Crystal	Symmetry	System	Functional	EA [eV]
SrYAuSe3	P21/m	(010) surface, 8.2 Å film	optB88-vdW	3.9
(110)-oriented monoclinic RbLiZnO₂ surface	C2/m	12.7 Å slab	hybrid DFT (HSE06)	1.2